Simulation summary

e + SnCl(NH₂)₃ → NH₂ + SnCl(NH₂)₂+ + 2e (dissociative ionization, gas phase); ωB97M-V//ωB97X-D3(BJ) (remark: not checked against measurements); thermodynamic threshold energy at 0 K 10.37 eV
fragmentation of a free Ni(OAc) molecule into Ni⁺ + OAc⁻ by inelastic electron scattering; CCSD(T)//ωB97X-D3(BJ) (remark: not checked against measurements); thermodynamic threshold energy at 0 K 8.62 eV
gas-phase dissociative ionization e⁻ + BMe(OH)2 → BMe(OH) + OH⁺ + 2 e⁻; B2GP-PLYP-D3(BJ)//ωB97X-D3(BJ) (remark: not checked against measurements); thermodynamic threshold energy at 0 K 19.18 eV
the gas-phase dissociative electron attachment e⁻ + CrOBr3 → CrOBr2 + Br⁻; ωB97M-V//ωB97X-D3(BJ) (remark: not checked against measurements; unsure, as CCSD(T) disagrees); thermodynamic threshold energy at 0 K -1.89 eV
e + C₂F₅I → CF₃ + CF₂I+ + 2e (dissociative ionization, gas phase), parent molecule: pentafluoroiodoethane; ωB97M-V//ωB97X-D3(BJ); thermodynamic threshold energy at 0 K 11.95 eV
electron attachment to an isolated Al(SiH₃)Cl molecule with dissociation into neutral AlCl and the SiH₃⁻ anion; B2GP-PLYP-D3(BJ)//ωB97X-D3(BJ) (remark: not checked against measurements); thermodynamic threshold energy at 0 K -0.21 eV
gas-phase dissociative ionization e⁻ + SiMe(NH2) → Si(NH2) + CH3⁺ + 2 e⁻; r²SCAN-D4//ωB97X-D3(BJ) (remark: not checked against measurements); thermodynamic threshold energy at 0 K 13.01 eV
electron-impact fragmentation of SnCl₂(C₂H₄) gas into the anion SnCl₂⁻ and the cation C₂H₄⁺; CCSD(T)//ωB97X-D3(BJ) (remark: not checked against measurements); thermodynamic threshold energy at 0 K 9.19 eV
dissociative electron attachment to gas-phase SiCl₃(SH) yielding Cl⁻ and SiCl₂(SH); B2GP-PLYP-D3(BJ)//ωB97X-D3(BJ) (remark: not checked against measurements); thermodynamic threshold energy at 0 K 1.04 eV
the gas-phase ion-pair formation e⁻ + InMe(OH)2 → In(OH)2⁻ + CH3⁺ + e⁻; ωB97M-V//ωB97X-D3(BJ) (remark: not checked against measurements); thermodynamic threshold energy at 0 K 10.03 eV
e + AcOH → OH + CH₃CO+ + 2e (dissociative ionization, gas phase), parent molecule: acetic acid; PBE0-D3(BJ)//ωB97X-D3(BJ); thermodynamic threshold energy at 0 K 11.65 eV
e + Co(CO)(NO)(N₂) → CO + Co(NO)(N₂)+ + 2e (dissociative ionization, gas phase); ωB97M-V//ωB97X-D3(BJ) (remark: not checked against measurements; spin-contaminated); thermodynamic threshold energy at 0 K 8.17 eV
neutral F loss channel in DEA to gaseous BF₃(NH₃) leaving BF₂(NH₃)⁻ as a loosely bound complex; ωB97M-V//ωB97X-D3(BJ) (remark: not checked against measurements); thermodynamic threshold energy at 0 K 6.63 eV
gas-phase dissociative electron attachment e⁻ + IrCp(SMe2) → IrCp⁻ + Me2S; r²SCAN-D4//ωB97X-D3(BJ) (remark: not checked against measurements; a ground state's spin is unsure); thermodynamic threshold energy at 0 K 1.07 eV